lead difluoride (PbF2) (P42/mnm) | r²SCAN (remark: doubtful: it includes the strain energy of another functional's geometry) | energy relative to the Pnma phase: 94.21 meV per atom